Calculated properties

formula	space group	case	method	remark	result
gallium mononitride	No. 186	periodically ordered alloy containing 1 Al_Ga per 2 Ga lattice sites, WZ structure, P3m1 GaAlN2 cell, charge state q = 0, Al substituted on whole (0001) planes	DFT (PBEsol)	-	average lattice constant a (per host unit cell) 3.148 Å; mean c lattice constant per host cell 5.100 Å
gas-phase dissociative ionization e⁻ + Hf(OMe)4(NCMe) → Hf(OMe)3(NCMe)⁺ + OCH3 + 2 e⁻	-	NCMe: acetonitrile	ωB97M-V//ωB97X-D3(BJ)	not checked against measurements	thermodynamic threshold energy at 0 K 8.84 eV
C2H4 on Si(100)-(2×1) where every dimer carries one OH on one atom and one H on the other, the OH always on the same side of the row	-	coverage 0.85 per nm², reacted: 2 of its C on 1 Si, inserted into a surface bond, and in the surface 1 Si-Si bond opened	RPBE-D3//r²SCAN+rVV10	not checked against measurements; other products may be lower	reactive adsorption energy from the gas (negative if exothermic) -1.07 eV
[Mn(NH3)2(OH)(H2O)3]⁺ in aqueous solution	-	octahedral coordination, spin sextet	ωB97M-V/SMD//B3LYP-D4 with 12 explicit outer waters	-	net IAO charge on the outer-sphere waters 0.08 e
Br adatom on N/Ti-terminated TiN(100)	-	-	detailed balance with unit sticking on RPBE//rev-vdW-DF2	the same calculation in rev-vdW-DF2 missed its lab check on binding energies	desorption rate constant at 200 °C, log10(k/s⁻¹) -18.8; desorption rate constant at 300 °C, log10(k/s⁻¹) -13.1; desorption rate constant at 400 °C, log10(k/s⁻¹) -9.1
hexagonal boron nitride	-	N_B, at the measured lattice, charge 0, atom: N with 3 N at 1.48 Å, part of the defect	r²SCAN ΔSCF	such values missed their lab check	N 1s binding energy shift with respect to the pristine bulk 3.60 eV; initial-state component of the nitrogen 1s XPS chemical shift, referenced to the defect-free host 3.87 eV; core-hole screening component of the nitrogen 1s XPS chemical shift vs. the defect-free crystal -0.27 eV
the gas-phase dissociation SO2Br → SO2 + Br	-	-	B2GP-PLYP-D3(BJ)//ωB97X-D3(BJ)	not checked against measurements	energy required to break the bond at T = 0 K -0.02 eV
o-hafnium dioxide	No. 29	Si_Hf, charge +1, spin 1/2, about C1 symmetry, nucleus: O with 1 Si at 1.78 Å and 2 Hf at 2.48 to 2.72 Å, with the most spin	HSE06 hybrid DFT	the electron may be partly the host's own	¹⁷O principal hyperfine coupling constant (smallest in magnitude) 62.3 MHz; oxygen-17 hyperfine interaction tensor eigenvalue with the middle absolute value 62.8 MHz; ¹⁷O principal hyperfine coupling constant (largest in magnitude) -278 MHz; core-polarization contribution to the ¹⁷O isotropic hyperfine coupling constant 97.4 MHz
amorphous MgAl2O4	-	reaction Al-O + H2O → Al-OH + H-O of one molecule with one Al-O bond, at one 1.84 Å bond picked for a low transition state, with the attacked Al bonded to 5 O, and the leaving O to 2 Al and 1 Mg at angles of 94° and 141° to the bond, with the molecule beside it, before it reacts	r²SCAN+rVV10	a learned potential made the glass; other bonds change too	interatomic distance from the attacked Al center to the leaving-group O 1.82 Å; separation between the Al under attack and the incoming molecule's O 3.56 Å; d(O_molecule–H_transferred) 1.01 Å; interatomic distance between the departing O and the migrating H 3.25 Å
a-InGaZnO4	-	H atom (neighbours Ga at 1.65 Å (which has 4 O), In at 2.09 Å (5 O); nearest O at 2.52 and 2.52 Å) at an O vacancy holding one H (charge -1; as H on metal; the missing O was bonded to 3 In and 1 Ga; nearest metals Ga at 2.0 Å, Ga at 2.2 Å, In at 2.3 Å, In at 2.3 Å and In at 2.9 Å)	HSE06 on r²SCAN geometries	such values missed their lab check, which had only other elements; a learned potential made the glass; metals trap two of the electrons, and in HSE06 such forms are almost never as stable as charge +1; includes a lasting rearrangement of the glass	²H C_Q 0.074 MHz; quadrupolar asymmetry 0.09
an O vacancy in amorphous In-Ga-Zn oxide (In:Ga:Zn = 2:3:1)	-	174-atom sample no. 1	HSE06 (relaxed in HSE06)	a learned potential made the glass; not checked against measurements; the RPA puts such levels lower in energy	depth of the thermodynamic transition level ε(+2/0) below the CBM, using the most stable site for each charge -0.19 eV
orthorhombic In9Ni4Y11	No. 65	structure optimized with r2SCAN, axes chosen so that b > a > c	r2SCAN meta-GGA	-	ballistic conductance per unit area across the (001) plane 0.394 ×10¹⁵ S/m²; ballistic conductance per unit area across the (100) plane 0.190 ×10¹⁵ S/m²; ballistic conductance per unit area across the (010) plane 0.156 ×10¹⁵ S/m²; ballistic conductance per unit area across the (110) plane 0.185 ×10¹⁵ S/m²; ballistic conductance per unit area across the (101) plane 0.388 ×10¹⁵ S/m²; ballistic conductance per unit area across the (011) plane 0.391 ×10¹⁵ S/m²
sapphire (aluminium oxide)	-	O_i–H_i pair, charge 0, spin 1/2, about C1 symmetry, nucleus: O with 4 Al at 1.83 to 2.04 Å, 3.81 Å from the atom with the most spin	HSE06 hybrid DFT	this charge is never the stable one	a_iso(¹⁷O) -12.6 MHz; ¹⁷O anisotropic HFCC A_aniso (A∥ = A_iso + 2A_aniso) -4.26 MHz; electric quadrupole interaction constant eQV_zz/h of O-17 2.54 MHz; η_EFG 0.61; spin-up minus spin-down electron count in the atom's Voronoi cell 0.022 electrons; PAW-sphere s spin population of the atom 0.002 electrons
amorphous phase of In-Ga-Zn-O with 2:1:1 cation stoichiometry	-	O atom (bonded to 2 In and 1 Ga; to 3 In and 1 Ga without the defect; 2.30 Å from the defect) at an O vacancy (charge 0; the missing O was bonded to 2 In and 1 Ga; nearest metals Ga at 1.6 Å, In at 1.9 Å, In at 2.6 Å, Zn at 2.7 Å and Zn at 2.9 Å)	r2SCAN meta-GGA	such values missed their lab check; a learned potential made the glass; the sign means little, as η is near 1	¹⁷O quadrupolar coupling constant C_Q 4.07 MHz; quadrupolar asymmetry 0.95
clean (111) facet of Cu	-	reaction Hf(NO3)4 → HfN4O12* (with its ring open) at a full inhibitor layer of aniline (bound by aniline → C6H6N* + ½ H2; 5.4 per nm²), less one molecule per cell,, surface cell area 1.48 nm²	optB88-vdW//r²SCAN+rVV10	not checked against measurements	reaction energy to the adsorbed products, relative to the separated reactants -0.40 eV
an N dangling bond (backed by two Si and one Ga) near the interface of Si3N4 on the polar faces of Al0.25Ga0.75N	-	1.1 Å into the amorphous Si3N4 from interface 1, the metal face, (0001), of Al0.25Ga0.75N against Si3N4, total charge 0, reaction: N-H + H′2 → N-H′ + HH′	r2SCAN meta-GGA	one path at one site in one model; an end point may not be fully relaxed; more than one step, with one saddle converged; the path dips below its start; not checked against measurements	forward activation energy 1.62 eV